adsorbate-free (100) surface of Si0.5Ge0.5 with p(2×2)-ordered tilted dimers, surface Ge atom (bonded to 2 Si and Ge, and to C of the adsorbate; 0.5 Å below the adsorbate-free surface's top heavy atom) beside intact adsorbed acetylacetone (enol), coverage = 0.82/nm2
functional: r2SCAN ΔSCF on r2SCAN+rVV10 geometries
remark: one random arrangement of the alloy; a 3p hole stands in for the 3d one
EB(Ge 3d5/2) (adsorbate-free surface E_vac = 0, calibrated to one experimental line): 33.87 eV
Ge 3d5/2 relative binding energy (substrate line set to zero): -0.05 eV
Ge 3d5/2 initial-state shift vs. the substrate line: -0.14 eV
final-state term of ΔEB(Ge 3d5/2) relative to the substrate peak: 0.09 eV

H-terminated Ge(100)-(2×1) (one H per dimer atom), surface Ge atom (bonded to 3 Ge, and to Si of the adsorbate; level with the adsorbate-free surface's top heavy atom) beside the adsorbed product of the step Ge-H* + Si2Cl6 → Ge-Si(SiCl3)Cl2* + HCl (SiCl3 = trichlorosilyl), coverage = 0.78/nm2
functional: PBEsol ΔSCF on r2SCAN+rVV10 geometries
remark: its lab check passed, but had no case like this; a 3p hole stands in for the 3d one; the product may have lower forms
EB(Ge 3d5/2) (adsorbate-free surface E_vac = 0, calibrated to one experimental line): 33.77 eV
Ge 3d5/2 relative binding energy (substrate line set to zero): 0.06 eV